Simulation summary

Q: What does rev-vdW-DF2//r²SCAN+rVV10 give for the reaction [C2H3O2]* + AlMe3 → Me* + [C2H3O2]AlMe2* (AlMe3 = trimethylaluminium) at a full inhibitor layer of acetic acid (bound by AcOH + OH* → C2H3O2* + H2O; 5.4 per nm²) on amorphous Al2O3 with 7.2 OH per nm² (1.11 nm² cell) (remark: not checked against measurements; one patch of a glass that a learned potential made; the reference layer relaxed to a lower form; the slab has a lower form)?
A: The reaction energy to the adsorbed products, relative to the separated reactants is 0.52 eV.

Q: What does optB88-vdW//rev-vdW-DF2 give for the reaction Ru(C2H5)Cl(CO)3* → Ru(C2H4)Cl(CO)3* + H* on Ru(0001) (remark: this method puts whole depositions too far uphill; a ligand is bound by another atom than usual)?
A: The ΔE of reaction with adsorbates at infinite separation is -0.52 eV.

Task: estimate the rev-vdW-DF2 result for IrCl₂* + H* → IrCl* + HCl* on the Si-terminated IrSi(011) surface (b < a < c) (remark: this method puts whole depositions too far uphill).
Answer: ΔE of reaction with adsorbates at infinite separation 0.85 eV

Q: What does rev-vdW-DF2 give for scission of surface-bound Ni(PF₃)₂ into surface-bound Ni(PF₃) and PF₃ on the Ni/Si termination of NiSi(111) (remark: this method puts whole depositions too far uphill)?
A: The ΔE of reaction with adsorbates at infinite separation is -0.47 eV.

Task: estimate the rev-vdW-DF2 result for the decomposition of surface-bound NHN to surface-bound N₂ and hydrogen adatom on Cu(111) (remark: not checked against measurements).
Answer: ΔE of reaction with adsorbates at infinite separation -1.45 eV

Q: What does optB88-vdW//r²SCAN+rVV10 give for the reaction O-H* + MoCl5 → O-MoCl4* + HCl at a full inhibitor layer of aniline (bound by aniline + OH* → C6H6N* + H2O; 2.7 per nm²), less one molecule per cell, on amorphous MoO₃ slab with a surface OH density of 4.1 per nm², modeling the native oxide on molybdenum (1.46 nm² of surface per supercell) (remark: not checked against measurements; one patch of a glass that a learned potential made; the separated products may be too high)?
A: The ΔE_rxn (separated reactants → separated products) is -0.71 eV.

Q: What does rev-vdW-DF2 give for the reaction CNC(CH3)NCO* → CH3C(N)NC* + CO* on Ir(111) (remark: not checked against measurements)?
A: The ΔE of reaction with adsorbates at infinite separation is -0.32 eV.

Task: estimate the r²SCAN+rVV10//rev-vdW-DF2 result for the surface step MoO(OH)F₂* + H* → MoOF₂* + H₂O* on the (110) face of molybdenum (remark: this method puts whole depositions too far uphill).
Answer: ΔE of reaction with adsorbates at infinite separation 1.26 eV

Task: estimate the RPBE//rev-vdW-DF2 result for I abstraction from adsorbed cyclo[CH(SiI)CHCHCHCH] giving adsorbed cyclo[CH(Si)CHCHCHCH] and adsorbed I on Si-terminated C54-TiSi₂(111) (remark: not checked against measurements).
Answer: ΔE of reaction with adsorbates at infinite separation 0.07 eV

Task: estimate the r²SCAN+rVV10//rev-vdW-DF2 result for the surface dissociation step CH₃NH₂* + * → CH₂NH₂* + H* on Co/Si-terminated CoSi₂(110) (remark: not checked against measurements).
Answer: ΔE of reaction with adsorbates at infinite separation -0.07 eV

Q: What does optB88-vdW//rev-vdW-DF2 give for the decomposition of surface-bound RhHCl₂ to surface-bound RhCl₂ and hydrogen adatom on Rh(111) (remark: this method puts whole depositions too far uphill)?
A: The ΔE of reaction with adsorbates at infinite separation is -0.14 eV.

Task: estimate the HSE06-D3(BJ)//r²SCAN+rVV10 result for the reaction N-H* + SiH4 → N-SiH3* + H2 on amorphous Si3N4 with 4.3 NH2 and 4.3 NH per nm² (1.16 nm² cell) (remark: not checked against measurements; its edge-sharing tetrahedra may be unusually reactive; one patch of a glass that a learned potential made; the slab has a lower form).
Answer: reaction energy to the adsorbed products, relative to the separated reactants -0.74 eV, ΔE_rxn (separated reactants → separated products) -0.63 eV and energy cost of desorbing the volatile by-product 0.11 eV

Q: What does rev-vdW-DF2 give for MoNCl₃* → MoCl₃* + N* on the Mo/N-terminated β-Mo₂N(001) surface (remark: this method puts whole depositions too far uphill)?
A: The ΔE of reaction with adsorbates at infinite separation is 0.42 eV.

Q: What does rev-vdW-DF2//r²SCAN+rVV10 give for the reaction [C5H7O2]* + Ru(tmm)(CO)3 → [C5H7O2]Ru(tmm)(CO)2* + CO (Ru(tmm)(CO)3 = tricarbonyl(trimethylenemethane)ruthenium) at a full inhibitor layer of acetylacetone (enol) (bound by Hacac + OH* → C5H7O2* + H2O; 3.3 per nm²), less one molecule per cell, on a-HfO₂ (6.7 OH/nm²) (1.19 nm² of surface per supercell) (remark: not checked against measurements; one patch of a glass that a learned potential made)?
A: The reaction energy to the adsorbed products, relative to the separated reactants is 1.08 eV and the ΔE_rxn (separated reactants → separated products) is 1.22 eV.

Q: What does r²SCAN+rVV10//rev-vdW-DF2 give for the reaction Mo(C6H6)* → Mo(cyclo[CCHCHCHCHCH])* + H* on Si-terminated tetragonal MoSi2(112) (remark: this method puts whole depositions too far uphill)?
A: The ΔE of reaction with adsorbates at infinite separation is -0.24 eV.

Q: What does rev-vdW-DF2 give for SiBrI₃* → SiBrI₂* + I* on the Si-terminated Mo₃Si(110) surface (remark: not checked against measurements)?
A: The ΔE of reaction with adsorbates at infinite separation is -0.56 eV.